DFT (r2SCAN) gives fcc Cu symmetric tilt Σ5 (310)/[001] GB with Fe solute (solute swapped for a Cu atom 3.3 Å from the plane of the boundary, one per 0.81 nm² of boundary area) (remark: this method missed its lab check) a segregation energy from a substitutional site in bulk Cu (negative if bound) of -0.03 eV.